Computed values

formula & functional & remark & forward barrier E$_{a}$,fwd, referenced to the adsorbed reactant [eV] \\
\hline
MoOBr$_{2}$(a) → MoBr$_{2}$(a) + O(a) on the Mo(110) facet & r2SCAN+rVV10//rev-vdW-DF2 & the same calculation in rev-vdW-DF2 missed its lab check; the saddle has no imaginary mode on a rigid slab; the barrier may be too low, as DFT didn't follow the whole path & 0.00 \\
reaction Ti(N(CH3)2)* → Ti(CH3NCH2)* + H* on Si/Ti-terminated C54-TiSi2(131) (axes a < b < c) & optB88-vdW//rev-vdW-DF2 & the same calculation in rev-vdW-DF2 missed its lab check; the barrier may be too low, as DFT didn't follow the whole path & 0.64 \\